With DFT (PBE), we obtain for the (110) surface of B2 HfRu (space group Pm-3m) (6.8 Å film) a WF of 4.4 eV.
Calculations on the (010) surface of MnPd4Zn (space group P21/m) (6.2 Å film) with DFT (PBE) (remark: not the ground state) yield a WF of 4.6 eV.
Calculations on a sheet of 1T-TiSe2 (space group P-3m1) (2 layers) with DFT-LDA yield a WF of 5.5 eV.
With r2SCAN meta-GGA, we obtain for the (100) face of orthorhombic TiVSi2 (space group Immm) (3.4 Å slab) a WF of 3.6 eV.
Calculations on the (010) face of orthorhombic CrTiZrN3 (space group Imm2) (6.6 Å slab) with r2SCAN meta-GGA yield a WF of 3.0 eV.
Calculations on the (010) face of marcasite-type NaO2 (11.1 Å slab) with r2SCAN meta-GGA yield a WF of 5.1 eV.
Calculations on the (11-20) face of rhombohedral Al4C2Si (space group R-3m) (5.3 Å slab) with DFT (PBE) yield a WF of 4.2 eV.
Calculations on the (111) face of cubic In (space group Im-3m) (4.3 Å slab) with DFT (PBE) yield a WF of 4.0 eV. Measurements on In (phase not stated) find a work function of 4.12 eV (polycrystal or average over low-index faces).
With optB88-vdW, we obtain for the (100) face of orthorhombic PtSi (space group Pnma) (8.4 Å slab) a WF of 5.1 eV. Experiment gives PtSi (Pnma) a work function of 5.4 eV (300 K).
Calculations on the (10-10) face of trigonal CoCuSn2 (space group P-3m1) (13.8 Å slab) with DFT (PBE) yield a WF of 4.2 eV.
With MS2, we obtain for the (100) face of orthorhombic ZrPtGe2 (space group Pmn21) (4.1 Å slab) (remark: doubtful) a WF of 4.5 eV.
Calculations on the (11-20) face of rhombohedral Au2CuSn3 (space group R-3c) (7.4 Å slab) with DFT (PBEsol) yield a WF of 4.3 eV.
Calculations on the (100) surface of BaFe2PAs (space group I4mm) (7.8 Å film) with RPBE (remark: doubtful) yield a WF of 3.3 eV.
With PBE+D3(BJ), we obtain for an isolated sheet of rhombohedral AuGaS2 (space group R3m) (4-layer stack) (remark: doubtful) a WF of 4.3 eV.
Calculations on a neutral Te vacancy in a sheet of Pt2STe (36-atom cell) with DFT-LDA (remark: doubtful) yield a WF of 4.8 eV.
With DFT (PBEsol), we obtain for the (010) face of orthorhombic WNbO4 (space group Cmmm) (10.6 Å slab) a WF of 4.6 eV.
With DFT (PBEsol), we obtain for the (100) surface of CoNiSi4 (space group C2/m) (18.5 Å film) a WF of 5.0 eV.
With r2SCAN meta-GGA, we obtain for the (111) face of cubic Rh2P (space group Fm-3m) (19.0 Å slab) a WF of 4.6 eV.
With DFT (PBE), we obtain for a (010) film of TiGe2 (about 11 Å thick, with Si for the outermost Ge) a WF of 4.6 eV.
Calculations on the (111) surface of AuCu3-type YIn3 (space group Pm-3m) (10.5 Å film) with r2SCAN+rVV10 yield a WF of 4.1 eV.
With SCAN, we obtain for the (10-10) face of hexagonal LiZnSb (space group P63mc) (3.9 Å slab) a WF of 4.3 eV.
With WC, we obtain for the (001) face of tetragonal YInN2 (space group I41/amd) (4.6 Å slab) (remark: doubtful: the k-mesh, or the interpolation on it, may be too coarse) a WF of 3.6 eV.
Calculations on a (11-20) film of ZrWC2 (about 9 Å thick (on the ordered crystal's own axes), with Nb for the outermost W) with DFT-LDA yield a WF of 3.3 eV.
Calculations on the (110) face of rock-salt ZnO (space group Fm-3m) (7.7 Å slab) with PBE+D3 yield a WF of 5.0 eV. In experiments on ZnO (wurtzite, P63mc), the work function is 4.5 eV (nominal, varies with doping and surface).